Calculated properties

compound	symmetry	case	theory	remark	result
rhombohedral La2Sc3	R-3m	(11-20) surface plane, thickness t = 5.1 Å	DFT-PBEsol	-	electronic density of states near the Fermi level (within about 0.2 eV) 1.830 states/eV per atom
ZnWO4	-	(001) film, about 8 Å thick ({101} on the underlying tetragonal axes)	DFT-PBEsol	-	unit-cell parameter a 4.669 Å; b-axis lattice constant 5.534 Å; ⟨d_NN⟩ 1.857 Å; thickness between the outermost atoms 6.936 Å
monoclinic Ga2PtRh3	P2/m	neutral Rh on the Ga site (Rh_Ga), 24 atoms per supercell, pure elements as reference	r2SCAN+rVV10	doubtful: it includes the strain energy of another functional's geometry	formation energy E_f 1.99 eV
Hf3P	Cmcm	neutral H interstitial, 24-atom cell	DFT-PBEsol	-	electronic density of states near the Fermi level (within about 0.4 eV) 0.649 states/eV per atom
monoclinic Hg5Mg2Te7	Cm	Hg-site Sb (Sb_Hg) (site 1 of 5), 1 in every 15 substituted	DFT-PBEsol	-	calculated HOMO-LUMO gap 0.000 eV
orthorhombic lutetium manganite (LuMnO3)	Pnma	Mn-site Pb (Pb_Mn), Pb doping level: 25%	DFT (r2SCAN)	-	total magnetic moment per cell 11 μB; largest single-site spin moment (m_max) 3.332 μB
YScB4	P6/mmm	-	vdW-DF3-opt2	-	electronic density of states near the Fermi level (within about 0.4 eV) 0.317 states/eV per atom
rhombohedral C2MnO6	R-3	sheet, 1-layer slab	MS-B86bl	-	electron affinity (EA) 5.58 eV
SrMg3SnN4	Cm	(010) surface, 6.9 Å film	HSEsol	-	ionisation energy 4.39 eV
monoclinic CHf5N5Ti	Pm	neutral C on the N site (C_N) (site 4 of 5), 24 atoms per supercell, pure elements as reference	hybrid DFT (HSE06)	doubtful: it includes the strain energy of another functional's geometry	formation energy E_f 1.01 eV
tetragonal Br5ClCs2Ir	I4mm	-	DFT (LDA)	-	electronic density of states near the Fermi level (within about 0.4 eV) 0.890 states/eV per atom
TaNb3W3Mo	R3m	neutral Nb-on-W antisite (next to 1 Mo, 4 Nb, 3 Ta and 6 W), 32-atom cell	WC	-	electronic density of states near the Fermi level (within about 0.4 eV) 0.766 states/eV per atom